r²SCAN+Gutzwiller gives orthorhombic Zr2VC3 (space group Immm) a mass enhancement in the Gutzwiller approximation of 1.06, an electronic specific heat coefficient per formula unit (Gutzwiller approximation) of 5.6 mJ/(mol K²) and a single-axis root-mean-square local moment of the most magnetic atom in the Gutzwiller approximation of 1.67 Bohr magnetons.
r²SCAN+Gutzwiller predicts that orthorhombic ZrFeCo (space group Imma) has a mass enhancement in the Gutzwiller approximation of 1.20.
PBEsol+Gutzwiller gives hexagonal Fe3Rh (space group P-6m2) (bands: pbesol) a mass enhancement in the Gutzwiller approximation of 1.33, an electronic specific heat coefficient per formula unit (Gutzwiller approximation) of 21.1 mJ/(mol K²) and a single-axis root-mean-square local moment of the most magnetic atom in the Gutzwiller approximation of 1.92 Bohr magnetons.